{"compound": "single Zn adatom at an A step (with a square microfacet) of Rh(111)", "method": "transition-state theory on r2SCAN+rVV10 with PBEsol's prefactor", "remark": "this method missed its lab check on barriers; the slab's magnetism may be an artefact", "intralayer hop rate per path on the terrace, 25 °C [s⁻¹]": 2.6e+10, "intralayer hop rate per path on the terrace, 100 °C [s⁻¹]": 6.2e+10}
{"compound": "α-In2Se3-type AlGaTe3 monolayer ordered Te-Al-Te-Ga-Te upward", "system": "polar form: fourfold metal down, structure: reversed, fourfold metal up, lattice of the polar form", "method": "LDA", "remark": "not checked against measurements; the gap closes away from the polar form, so it's sensitive to the k-mesh; the polar form is unstable", "total energy referenced to the polar state [meV per 5-atom cell]": -404.70}